Calculated properties

[MACE-MPA-0 (machine-learned potential)] tetragonal Zr8NbMoGa6 [I-42m, tetragonal]: transverse sound velocity vt of the polycrystalline aggregate = 2.802 km s⁻¹, Debye temperature from elastic constants = 348.1 K
[MACE-MPA-0 (machine-learned potential)] triclinic RbK3Sn2I12 [P1, triclinic]: transverse sound velocity vt of the polycrystalline aggregate = 0.769 km s⁻¹, Debye temperature from elastic constants = 72.52 K
[DFT-r2SCAN] tetragonal TiV5Pt2 [P-4m2, tetragonal]: transverse sound velocity vt of the polycrystalline aggregate = 3.275 km s⁻¹, Debye temperature from elastic constants = 451.2 K
[PET-OMAD-S (machine-learned potential)] Zn4P2Sb3As3 [P1]: transverse sound velocity vt of the polycrystalline aggregate = 2.142 km s⁻¹, Debye temperature from elastic constants = 247.6 K
[DFT-PBEsol] monoclinic Mg2Zn2Se3Te [Cm, monoclinic]: transverse sound velocity vt of the polycrystalline aggregate = 2.074 km s⁻¹, Debye temperature from elastic constants = 234.8 K
[SevenNet-l3i5 (machine-learned potential)] KRbAsOF5 [Imm2]: transverse sound velocity vt of the polycrystalline aggregate = 1.481 km s⁻¹, Debye temperature from elastic constants = 187.8 K
[PET-OMat-S (machine-learned potential)] monoclinic MnPt4Fe2Co3 [P2/m, monoclinic]: transverse sound velocity vt of the polycrystalline aggregate = 2.299 km s⁻¹, Debye temperature from elastic constants = 320.6 K
[DFT-PBEsol] tetragonal Ti6Ni3AgAl2 [I4mm, tetragonal]: transverse sound velocity vt of the polycrystalline aggregate = 2.732 km s⁻¹, Debye temperature from elastic constants = 375.2 K
[DFT-PBEsol] monoclinic CsHgBrICl [P2_1/m, monoclinic]: transverse sound velocity vt of the polycrystalline aggregate = 0.729 km s⁻¹, Debye temperature from elastic constants = 69.92 K
[PET-OMat-S (machine-learned potential)] W4Ta3Mo9 [Pm-3m]: transverse sound velocity vt of the polycrystalline aggregate = 2.853 km s⁻¹, Debye temperature from elastic constants = 374.9 K
[DFT-PBEsol] monoclinic CdZn4Te5 [Cm, monoclinic]: transverse sound velocity vt of the polycrystalline aggregate = 1.931 km s⁻¹, Debye temperature from elastic constants = 209.1 K
[PET-OMat-S (machine-learned potential)] Cu8Ti2Pt [C2/m]: transverse sound velocity vt of the polycrystalline aggregate = 2.303 km s⁻¹, Debye temperature from elastic constants = 327.7 K